Simulation summary

Within r2SCAN with HSE06 band edges, C on As's site in zinc-blende GaAs [F-43m] (in the growth that favours it most, with chemical potentials relative to the elements of 0 eV for C and -0.9 eV for As) (remark: not checked against measurements) is found to have a ΔE_f(q = -1) with the Fermi energy at the VBM of 2.21 eV and an energy of defect formation with the Fermi level at the gap centre of 1.53 eV.

A Si atom (in a molecule with no bond to the surface; bonded to N and 3 C; one of 2 alike) of intact adsorbed SiMe3(NHSiMe3) on (101) surface of α-cristobalite SiO2 with a single-silanol density of 4.9 nm⁻² (coverage 0.61 per nm²) was studied in PBEsol ΔSCF on r2SCAN+rVV10 geometries (remark: its lab check passed, but had no case like this), where its Si 2p3/2 core-level binding energy (CLBE, from the surface's pre-adsorption vacuum level, aligned to one measured peak) equals 105.94 eV and its binding energy offset of the silicon 2p3/2 photoemission peak from the substrate's own peak equals -2.47 eV.